Computed values

r2SCAN+rVV10 gives initially bare bixbyite In2O3(111), after replacing 6.8 O per nm² by 2 Br each (1.78 nm² cell) (remark: a rebuilt layer, which a real surface needn't reach; from a provisional projection) a mean ICOHP for Br-In pairs where the added Br binds to 2 In of -3.57 eV and an average covalent bond order ICOBI between Br and In for newly added Br bonded to 2 In of 0.54.
r2SCAN+rVV10 predicts that HBr/InP(110) (4.1 molecules nm⁻² adsorbed on the clean surface) (A = 1.47 nm² per surface cell) (remark: from a provisional projection) has a mean ICOHP for Br-In pairs where the added Br binds to 1 In of -5.26 eV and an average covalent bond order ICOBI between Br and In for newly added Br bonded to 1 In of 0.87.
r2SCAN+rVV10 gives a rearranged variant of OH/a-InGaZnO₄ after 0.9 Br-for-OH substitutions per nm² (A = 1.16 nm² per surface cell) (remark: from a provisional projection; one patch of a glass that a learned potential made) a mean ICOHP for Br-In pairs where the added Br binds to 1 In of -5.07 eV and an average covalent bond order ICOBI between Br and In for newly added Br bonded to 1 In of 0.74.